First-principles data

r²SCAN+rVV10 run on Pd6Sr2Sb [C2/m] finished: heat of formation = -0.6 eV per atom
r2SCAN run on Os2Pr [P63/mmc] finished: heat of formation = -0.1 eV per atom
r2SCAN run on BaBPO5 [P3221] finished: heat of formation = -2.9 eV per atom
r²SCAN+rVV10 run on C6H6ON2S2 [P21] finished: heat of formation = -0.1 eV per atom
r²SCAN+rVV10 run on AgC6N5H4 [P-1] finished: heat of formation = 0.2 eV per atom
r²SCAN+rVV10 run on TaAg3Se2S2 [C2] finished: heat of formation = -0.5 eV per atom
r2SCAN run on Ru3CoSc4 [I4/mmm] finished: heat of formation = -0.5 eV per atom
r2SCAN run on KNi2S2 [P-3m1] finished: heat of formation = -0.7 eV per atom
HSE06 run on Ta3LuO9 [P21/m] finished: heat of formation = -3.1 eV per atom
r2SCAN run on InLaO [P4/nmm] finished: heat of formation = -2.3 eV per atom
r2SCAN run on CoPd [P4/mmm] finished: heat of formation = 0.1 eV per atom
r2SCAN run on LaBN2 [P-1] finished: heat of formation = -1.6 eV per atom
r2SCAN run on Bi4Pt4Ba3 [Immm] finished: heat of formation = -0.8 eV per atom
r²SCAN+rVV10 run on Cu5Si [P-62m] finished: heat of formation = -0.1 eV per atom
r²SCAN+rVV10 run on GeSiTe3 [P21/c] finished: heat of formation = 0.0 eV per atom
PBE0 run on CrGa15Si16O48 [Cm] finished: heat of formation = -2.4 eV per atom
HSE06 run on CaHfB2O6 [R-3] finished: heat of formation = -3.1 eV per atom
r2SCAN run on Sr6Rh5O15 [R32] finished: heat of formation = -2.0 eV per atom
r2SCAN run on MnGdTeO6 [C2/c] finished: heat of formation = -2.2 eV per atom
r2SCAN run on NbVC [P3m1] finished: heat of formation = -0.5 eV per atom
optB88-vdW run on SbTeSe4 [P2/m] finished: heat of formation = -0.1 eV per atom
r2SCAN run on InDy2Te [Cmcm] finished: heat of formation = -1.1 eV per atom
HSE06 run on Cu2InAlSe2S2 [P1] finished: heat of formation = -0.8 eV per atom
r²SCAN+U run on Sr8Y3Cu8MnNb4O32 [P1] finished: heat of formation = -2.6 eV per atom